DFT results

TiGeO3 (R-3, #148) by DFT (r2SCAN) => formation energy -2.46 eV per atom